Compound; Symmetry; System; Theory; Remark; Surface energy [J/m²]
Cu3Se2S(130) surface; Cmcm, No. 63; -; r2SCAN; -; 0.43
TiO (titanium oxide); Pm-3m, No. 221; (310)-oriented surface; r2SCAN; -; 1.52
orthorhombic Cu3AsS4(010) surface; -; -; r²SCAN+rVV10; -; 0.45
Ag15CuTa15NbO48(011) surface; P1, No. 1; -; r2SCAN; may be polar; 1.11
AgZn2AlTe4 (silver zinc aluminum telluride); Pmn21, No. 31; (100)-oriented surface; r2SCAN; -; 0.29
Th6Pd16In7 intermetallic; Fm-3m, No. 225; (110)-oriented surface; r2SCAN; -; 1.14
LaSiO3(10-4) surface; P21/c, No. 14; -; r2SCAN; -; 1.01
HfTiRh2; I4/mmm; (112) surface; r2SCAN; -; 1.59
Mg2SnSiP4; Pc; (100) surface; r²SCAN+rVV10; -; 0.86
RhTa7Nb7ReO40(010) surface; P1, No. 1; -; r2SCAN; -; 0.78
Sr4Bi2Te (strontium bismuth telluride); I-42d, No. 122; (001)-oriented surface; r²SCAN+rVV10; may be polar; 0.71
Ta6WFe6 intermetallic; R-3m, No. 166; (01-12)-oriented surface; r2SCAN; -; 2.95
SbTe3; P-3m1; (21-30) surface; r²SCAN+rVV10; -; 0.33
CuGeO3(100) surface; P21/c, No. 14; -; r²SCAN+U; -; 0.62
LiBi3O8 (lithium bismuth oxide); Immm, No. 71; (211)-oriented surface; r²SCAN+rVV10; -; 0.77
Tc3Co intermetallic; Pmmn, No. 59; (010)-oriented surface; r2SCAN; -; 2.64
SrZrN2 (strontium zirconium nitride); P4/nmm, No. 129; (100)-oriented surface; r2SCAN; -; 1.12
GdIn6GaSe20 (gadolinium indium gallium selenide); P1, No. 1; (20-1)-oriented surface; r²SCAN+rVV10; -; 0.16
BiCuBr4; I41/a; (101) surface; r2SCAN; -; 0.06
K16Hg5Te8 (potassium mercury telluride); P4/mmm, No. 123; (001)-oriented surface; r2SCAN; may be polar; 0.74
CsBa3Mg7Al9N16(3-10) surface; P1, No. 1; -; r2SCAN; -; 1.12
La8Sc3Al4HfO24; P4/m; (100) surface; r2SCAN; -; 1.35
LuSc2N (lutetium scandium nitride); P63/mmc, No. 194; (10-11)-oriented surface; r2SCAN; -; 1.50
ordered In0.5Ga0.5Te(01-18) surface; R3m, No. 160; -; r²SCAN+rVV10; may be polar; 0.44
BaInGe4N7(0001) surface; P63mc, No. 186; -; r2SCAN; may be polar; 1.50
Ag13Cu4Te3I15; Pmm2; (100) surface; r²SCAN+rVV10; -; 0.20
Rb2LiGdH6 (rubidium lithium gadolinium hydride); Fm-3m, No. 225; (100)-oriented surface; r2SCAN; -; 0.28
CdBeSe2; I-42d; (102) surface; r²SCAN+rVV10; -; 0.55
Er6Pd2Si; P-62m; (0001) surface; r²SCAN+rVV10; -; 1.18
BaTi3O7 (barium titanium oxide); C2/m, No. 12; (21-1)-oriented surface; r2SCAN; -; 0.87
Zn2InS4; R-3m; (0001) surface; r²SCAN+rVV10; -; 0.30
AgPd7O12; P2/m; (100) surface; r2SCAN; -; 1.23